Crystal  Case  Theory  Remark  ΔEr (each adsorbed species calculated separately) [eV]
the reaction Al(N(CH3)2)2Cl* → Al(N(CH3)2)2* + Cl* on Al/Ru-terminated RuAl(110)  -  rev-vdW-DF2  this method puts whole depositions too far uphill  0.40
surface step Zr(C2H4)Br3* → ZrBr3* + C2H4* on Al-terminated ZrAl3(110) with the D0₂₃ structure  -  rev-vdW-DF2  this method puts whole depositions too far uphill  0.51
splitting of chemisorbed AlFI into adsorbed AlI and a fluorine adatom on Al-terminated NiAl(100)  -  rev-vdW-DF2  this method puts whole depositions too far uphill  -0.42
CH3OH* decomposition to CH3O* + H* over Ir(111) in the presence of coadsorbed ethylcyclopentadienyl (EtCp) at 1.9 nm⁻²  lateral cell area: 1.61 nm²  optB88-vdW//rev-vdW-DF2  not checked against measurements  0.19